Task: estimate the r2SCAN result for hexagonal GaScZn (space group P63/mmc, #194).
Answer: cell volume per atom 17.3 Å³/atom

Q: What does r2SCAN give for Ca4Ni (space group Pm-3m)?
A: The dNN(Ca–Ni) is 2.79 Å and the Ca–Ca nearest-neighbor distance is 3.94 Å.